DFT results

Formula & Space group & System & Functional & Result \\
\hline
RuTi & No. 221 & Mn_{Ti} center & r2SCAN & Bader charge on Mn 0.61 e; magnetic moment on the Mn atom 3.86 Bohr magnetons; relaxation volume -0.7 Å3; minimum Mn-Ru distance 2.69 Å; minimum Mn-Ti distance 3.01 Å \\
diniobium nitride & No. 162 & Mn_{Nb} center & r2SCAN & Bader charge on Mn 0.61 e; magnetic moment on the Mn atom 3.59 Bohr magnetons; relaxation volume -2.2 Å3; minimum Mn-N distance 2.18 Å \\
dinickel silicide & No. 62 & interstitial Mn (Mn_{i}) diffusion, b is the shortest and c the longest lattice vector & r2SCAN & Bader charge of Mn in the lowest-energy configuration 0.74 e; Mn magnetic moment in the lowest-energy configuration 3.34 Bohr magnetons; ΔV_rel (ground state) 21.9 Å3; d_min(Mn-Si) in the lowest-energy configuration 2.45 Å; d_min(Mn-Ni) in the lowest-energy configuration 2.59 Å \\
ruthenium monosilicide & No. 221 & vacancy-mediated Mn diffusion, replacing silicon, with a silicon-site vacancy as its partner & r2SCAN & Q_B(Mn, TS) from Bader charge analysis 0.77 e; transition-state manganese magnetic moment 3.96 Bohr magnetons; relaxation volume at the saddle point 2.9 Å3; minimum Mn-Ru distance at the transition state 2.34 Å \\